First-principles data

melt-quenched amorphous InGaZnO$_{4}$ (quench rate 270 K/ps), In atom (with a share of the trapped electrons; neighbours O at 2.15, 2.25, 2.31 and 2.47 Å; nearest metal In at 3.02 Å; 2.59 Å from the defect) at interstitial H (charge -1; as a hydroxyl; nearest metals Zn at 2.3 Å, In at 2.5 Å, In at 2.6 Å, In at 2.7 Å and In at 2.9 Å); LAK ΔSCF on r2SCAN geometries (remark: not checked against measurements; a learned potential made the glass; metals trap two of the electrons, and in HSE06 such forms are almost never as stable as charge +1; without the cell's charged background, about 0.2 eV higher per unit of positive charge); core-level In 3d binding-energy shift (relative to its element's mean in the defect-free film) -0.13 eV